Computed values

Within ωB97X-D3(BJ), gaseous Ru(allyl)2(cod) (name: bis(allyl)(1,5-cyclooctadiene)ruthenium) is found to have a zero-point energy of 9.036 eV.

An O atom (neighbours Ga at 1.87 Å (which has 4 O), Ga at 1.95 Å (5 O), In at 2.16 Å (5 O), Zn at 2.24 Å (6 O)) in amorphous multicomponent oxide with In, Ga and Zn cations in a mole ratio of 2:2:1 (defect-free, quenched sample 3) was studied in r2SCAN (remark: not checked against measurements; a learned potential made the glass), where its O 1s binding energy shift in the initial-state approximation, relative to the O mean in the pristine film equals 0.44 eV.

The (Zn_Ga–H_i) defect complex in wurtzite gallium nitride (charge 0, C3v symmetry, local vibrational mode: the 3rd highest of 3, mostly of atoms other than the defect's H, in a phonon gap) was studied in r2SCAN (remark: its lab check passed, but had no case like this), where its H→D isotope shift of the defect's harmonic vibrational frequency equals -10.6 cm-1, its harmonic H/D frequency ratio with the defect's H replaced by D equals 1.021 and its ν_harm(¹⁵N) − ν_harm(¹⁴N) for substitution of one N at a distance of 1.01 Å from the defect H equals -12.3 cm-1.

the reaction Al(CH3)* → Al* + CH3* on Al-terminated Al3Ta(110) was studied in harmonic transition-state theory on r2SCAN+rVV10//rev-vdW-DF2 (remark: the same calculation in rev-vdW-DF2 missed its lab check on barriers), where its log10 of the forward rate coefficient in s⁻¹ at 200 °C equals 5.0, its log10 of the forward rate coefficient in s⁻¹ at 300 °C equals 6.2, its log10 of the forward rate coefficient in s⁻¹ at 400 °C equals 7.0 and its log10 of the reverse rate constant in s⁻¹ at 300 °C, per site at unit coverages equals 6.9.

Within r2SCAN+rVV10, H2 adsorbed on the clean C54 TiSi2(001) surface (coverage 0.64 per nm², intact) (remark: the thin slab distorts; the surface is metastable, as it has a lower form) is found to have a shortest H_ads–Ti_surf bond distance of 2.03 angstrom and a largest change in H–H bond distance upon adsorption of 0.045 angstrom.

Within ωB97M-V/SMD//B3LYP-D4, the first transition state in the aqueous oxidation of the Si-H bond of SiHF2-H by peracetic acid (3 further explicit waters, etchant at 1 mol/L, multistep oxidation; at this point: Si-O forms and H transfer) is found to have a Si-H Wiberg bond order (bond to the leaving group) of 0.85, an IAO-derived charge of the silicon center of 1.47 e, an intrinsic atomic orbital (IAO) charge of the departing hydrogen of -0.21 e and a Wiberg bond order of the Si–O bond being formed of 0.31.

A Br atom (bonded to Al) of intact adsorbed AlBr3 on α-cristobalite SiO2 (101) with silanol number αOH = 4.9 nm⁻² (single silanols) (coverage 0.61 per nm²) was studied in r2SCAN ΔSCF on r2SCAN+rVV10 geometries (remark: not checked against measurements), where its Br 3d5/2 binding energy shift relative to Br bonded to Al in gas-phase AlBr3 equals -1.54 eV, its Br 3d5/2 binding-energy shift excluding final-state relaxation, relative to Br bound to Al in gaseous AlBr3 equals -1.01 eV and its Br 3d5/2 final-state shift (screening part only) vs. Al-bonded Br in AlBr3(g) equals -0.53 eV.

Within PBE0-D3(BJ)//ωB97X-D3(BJ), POF3 → POF2 + F (gas phase) (remark: not checked against measurements) is found to have a bond cleavage energy at 0 K of 5.84 eV.

Within PW6B95-D3(BJ)//ωB97X-D3(BJ), the gas-phase insertion TaI5 + SiF2 → Ta(SiF2I)I4 (remark: the same calculation in ωB97M-V missed its lab check on transition metals' reaction enthalpies; the bond is only partly broken in the product) is found to have a ΔH of reaction at 298 K of -130.2 kJ mol⁻¹.

Within RPBE//rev-vdW-DF2, the reaction Cu(dmap)2* → Cu(CH3N(CH3)CH2C(CH3)O)(dmap)* + H* on Al-terminated θ-CuAl2(001) precovered with 15.9 Al per nm² (1.83 nm² cell, dmap: 1-dimethylamino-2-propoxide) is found to have an Ea,app (from the gas-phase reactant) of -1.09 eV and a ΔΔE_TS (covered − clean, each vs. gas phase) of 0.21 eV.

Within scalar-relativistic LDA, an isolated Zr⁰–Ta⁰ atom pair (lowest electronic state found, relative to the separate atoms) (remark: not checked against measurements; lacks spin-orbit coupling, which matters here) is found to have an E_int at R = 1.1 Å of 129.1 eV, an E_int at R = 1.2 Å of 78.55 eV, an E_int at R = 1.3 Å of 46.63 eV, an E_int at R = 1.4 Å of 26.26 eV, an E_int at R = 1.5 Å of 13.41 eV and an E_int at R = 1.6 Å of 5.472 eV.

gaseous CF3CN⁺ (doublet, cation of: trifluoroacetonitrile) was studied in ωB97X-D3(BJ), where its zero-point energy equals 0.572 eV, its harmonic wavenumber of the lowest-frequency vibration equals 121 cm-1 and its highest vibrational frequency in the harmonic approximation equals 2056 cm-1.

Within optB88-vdW//rev-vdW-DF2, the reaction SiCl2OH* → SiCl2* + OH* on Si-terminated hexagonal MoSi2(10-11) (remark: not checked against measurements) is found to have a ΔEr (each adsorbed species calculated separately) of -0.17 eV.

gaseous BCl2(NMe2) (name: dichloro(dimethylamino)borane) was studied in binary-encounter-Bethe (BEB) theory on Hartree-Fock orbitals with an ωB97M-V threshold (remark: not checked against measurements), where its maximum total ionisation cross section by electron impact equals 15.0 Å² and its electron energy at the ionization cross section maximum equals 75 eV.

Within PBE0-D3(BJ)//ωB97X-D3(BJ), the prereactive complex in the gas-phase abstraction reaction of BBr3 with SiH3 forming BBr2 and SiH3Br (doublet) (remark: not checked against measurements) is found to have a relative enthalpy at 298 K (vs. separated reactants) of -61.8 kJ mol⁻¹.

the gas-phase dissociative ionization e⁻ + tBuF → CH3CF(CH2)CH3 + H⁺ + 2 e⁻ (parent molecule: tert-butyl fluoride) was studied in PBE0-D3(BJ)//ωB97X-D3(BJ), where its Eth (thermochemical, 0 K) equals 17.87 eV.

Within transition-state theory on RPBE with r2SCAN+rVV10's prefactor, Zn/Zn(0001), single adatom (remark: the same calculation in r2SCAN+rVV10 missed its lab check on barriers; only a scale, as the barrier is under 3 kT) is found to have a Γ_hop per path in the easiest direction at 25 °C of 3.1e+11 s⁻¹, a Γ_hop per path in the easiest direction at 100 °C of 3.6e+11 s⁻¹, a Γ_hop per path in the easiest direction at 250 °C of 4.2e+11 s⁻¹ and a Γ_hop per path in the easiest direction at 400 °C of 4.6e+11 s⁻¹.

the reaction cyclo[C(CH)CCHCHCH]* → cyclo[CCCHCHCH]* + CH* on Al/Sc-terminated Al3Sc(111) was studied in RPBE//rev-vdW-DF2 (remark: not checked against measurements), where its ΔEr (each adsorbed species calculated separately) equals 0.31 eV.

Within PBEsol, substitutional Zr on the Cu site at the 1/2⟨110⟩ 60° dislocation in Cu (copper) (Fm-3m) (Burgers vector 1/2⟨110⟩, line along ⟨110⟩, glide plane (111), one defect per 7.6 Å of line) (remark: the same calculation in r2SCAN missed its lab check) is found to have a binding energy to the dislocation (positive = attractive) of 0.55 eV.

A Zn atom (bonded to 4 O at 1.93 to 2.10 Å) in underdense amorphous InGaZnO4 of density 4.75 g/cm³ (defect-free, quenched sample 4) was studied in HSE06 on r2SCAN geometries (remark: such values missed their lab check; a learned potential made the glass; the sign means little, as η is near 1), where its zinc-67 quadrupolar coupling C_Q equals 26.0 MHz.

Within r2SCAN+rVV10, the reaction [C6H6N]* + Ru(C6H6)(chd) → [C6H6N]Ru(C6H6)* + chd (Ru(C6H6)(chd) = (benzene)(1,3-cyclohexadiene)ruthenium) at a full inhibitor layer of aniline (bound by aniline → C6H6N* + ½ H2; 4.5 per nm²), less one molecule per cell, on clean (100) surface of TiN (1.78 nm² cell) (remark: not checked against measurements; a spectator ligand has slipped on or left its metal; the separated products may be too high) is found to have a ΔE, separated reactants → separated products of 1.15 eV.

Within HSE06, the (N_O–H_i) defect complex in alpha-alumina (R-3c) (in its lowest form at each charge) (remark: the supercell may bias an open shell's anisotropy; not checked against measurements) is found to have a ΔE^f (q = +1, EF = Ev, hydrostatic, ΔV/V0 = -1.5%) of 113 meV, a ΔE^f (q = +1, EF = Ev, hydrostatic, ΔV/V0 = +1.5%) of -112 meV, a strain-induced shift in formation energy under -2% in-plane biaxial strain on (001), q = +1, EF = E_VBM of 154 meV, a strain-induced shift in formation energy under +2% in-plane biaxial strain on (001), q = +1, EF = E_VBM of 29 meV, a formation enthalpy change of the defect in charge state +1 with uniaxial loading along [100] to -1% strain, preferred orientation, Fermi energy at the valence-band edge of 17 meV and a formation enthalpy change of the defect in charge state +1 with uniaxial loading along [100] to +1% strain, preferred orientation, Fermi energy at the valence-band edge of -12 meV.

An ordered monolayer of the phosphonic acid C6H6F9O3P (R-PO(OH)2 → RPO3H* + ½ H2, R = 1H,1H,2H,2H-perfluorohexyl) on pristine W(110) (2.83 molecules per nm², 1 per cell) was studied in rev-vdW-DF2 (remark: this kind of calculation missed its lab check; such changes were mostly too negative), where its ΔWF upon coating equals -1.73 eV.

gaseous WCp2H2 (name: bis(cyclopentadienyl)dihydridotungsten) was studied in PBE0-D3(BJ)//ωB97X-D3(BJ) (remark: not checked against measurements; the ion is at best metastable), where its adiabatic electron affinity equals -0.77 eV and its anion VDE equals 0.71 eV.

The etch step (*N)2(*NH)Si(CH3) + H2O(g) → (*N)2Si(CH3)(OH)···*NH2 (H2O adding across the Si-N back bond (to *NH)) on β-Si3N4(0001) (NH2: 6.0 nm⁻², NH: 6.0 nm⁻²) (1.50 nm² cell) was studied in HSE06-D3(BJ)//r2SCAN+rVV10 with a CCSD(T) cluster correction (remark: r2SCAN+rVV10 missed its lab check on barriers), where its Ea (from the adsorbed state) equals 2.31 eV, its transition-state energy relative to the separated reactants equals 1.83 eV and its reverse barrier equals 0.65 eV.

The reaction MoCl5 → MoCl4* + Cl* at a full inhibitor layer of bis(dimethylamino)dimethylsilane (bound by SiMe2(NMe2)2 + H* → SiC4H12N* + C2H7N; 2.0 per nm²), less one molecule per cell, on amorphous TiO2 with 4.1 OH per nm² (1.46 nm² cell) was studied in optB88-vdW//r2SCAN+rVV10 (remark: not checked against measurements; a product has no bond to the surface, and might desorb; one patch of a glass that a learned potential made), where its ΔE_rxn (separated reactants → adsorbed products) equals -1.78 eV.

a vacuum-separated ZrO2 (011) slab containing 8 cation planes and constructed from the non-centrosymmetric orthorhombic structure (space group Pca2_1) (polar axis c, at -1.5% biaxial strain, bare, faces named by its polarization as cut) was studied in r2SCAN on r2SCAN+rVV10 geometries (remark: not checked against measurements; the film left that phase as it relaxed, and what it became depends on the search), where its (E_slab − N·E_bulk)/(2A), with E_bulk at the same strain as the slab equals 1.257 J/m^2, its relative energy (unstrained monoclinic P21/c bulk taken as zero) equals 433.0 meV per cation and its vacuum level offset ΔE_vac (positive polar face minus negative polar face) equals 0.00 eV.

Within r2SCAN-D4//ωB97X-D3(BJ), the gas-phase DEA pathway of W(CO)5(OH2) with W(CO)5⁻ as the ionic fragment and H2O as the neutral fragment (remark: not checked against measurements) is found to have an Eth (thermochemical, 0 K) of -1.43 eV.

The (Si_Hf–H_i) defect complex in baddeleyite-type hafnium oxide (in its lowest form at each charge) was studied in r2SCAN (remark: not checked against measurements), where its algebraically smallest eigenvalue of Pij, the elastic dipole tensor, in the -1 charge state with EF at the valence-band edge (positive if the crystal expands) equals 5.9 eV, its intermediate principal value of the force dipole tensor (elastic dipole, positive for dilation of the crystal) in the -1 charge state, EF at the valence band top equals 11.4 eV and its P_max(q = -1, EF = E_VBM), largest eigenvalue of the elastic dipole tensor (positive = expansion) equals 14.9 eV.

Within PBE0-D3(BJ)/SMD//B3LYP-D4, the aqueous cleavage of the Ge-O bond of Ge(OH)3-OH by H3PO4 (3 further explicit waters, etchant at 1 mol/L, associative path) (remark: this method missed its lab check) is found to have a Gibbs free energy of the reactant complex relative to the separated reactants at 25 °C of 7.2 kJ mol⁻¹, a relative Gibbs energy of TS1 (Ge-O bond forming and H transfer, 25 °C, separated reactants taken as zero) of 32.9 kJ mol⁻¹, a Gibbs energy change from the separated reactants to the first intermediate (adduct) at 25 °C of 28.7 kJ mol⁻¹, a relative Gibbs energy of the adduct INT2 (25 °C, separated reactants as zero) of 25.9 kJ mol⁻¹, a ΔG of TS2 vs. separated reactants (Ge–O cleavage, 25 °C) of 27.1 kJ mol⁻¹ and a ΔGPC relative to isolated reactants (T = 25 °C) of 7.3 kJ mol⁻¹.

Within harmonic transition-state theory on optB88-vdW//rev-vdW-DF2, the reaction NH3* → NH2* + H* on Ru(10-15) precovered with 8.9 O per nm² (1.35 nm² cell) (remark: the same calculation in rev-vdW-DF2 missed its lab check on clean surfaces' barriers; the barrier may be too high, as the path starts above the reactants' lowest state; the layer rearranges into a higher form than its reference, and a lower one may exist; the search may have missed a lower arrangement of the layer; any barrier to entering the layer is left out) is found to have a log10 of the reactive uptake coefficient at 300 °C, excluding site blocking by the layer of -3.7.

Within HSE06 on r2SCAN geometries, ZnO (P63mc) with Si on 6.25% of the Zn sites (2.6×10²¹ cm⁻³) (periodic array of neutral dopants, at the undoped r2SCAN lattice, no spin-orbit coupling) (remark: not checked against measurements) is found to have a Fermi level relative to the conduction band minimum of the undoped host at the same electron concentration with a jellium background of 2.627 eV.